DFT results

Within B3LYP-D4/C-PCM, the first transition state in the aqueous cleavage of the Zr-O bond of Zr(OSiH3)2(OH)-OSiH3 (a cluster model of a silicate of Zr) by HF (3 further explicit waters, etchant at 1 mol/L, a path on which the metal first binds the new group; at this point: Zr-F forms) is found to have a Zr–O_LG distance (LG: leaving group) of 2.002 Å, an absolute value of the imaginary frequency of 189 cm^-1, a Zr-F distance (forming bond) of 2.722 Å and a forming bond–leaving group bond angle of 135 °.
the second transition state for cleavage of the Zr–O bond in the ZrO₂ cluster model Zr(OH)₃-OZr(OH)₃ by HF₂⁻ in water (6 further explicit waters, etchant at 1 mol/L, a path on which the metal first binds the new group; at this point: Zr-F forms) was studied in B3LYP-D4/C-PCM, where its Zr–O_LG distance (LG: leaving group) equals 2.139 Å, its absolute value of the imaginary frequency equals 62 cm^-1, its Zr-F distance (forming bond) equals 2.780 Å and its forming bond–leaving group bond angle equals 62 °.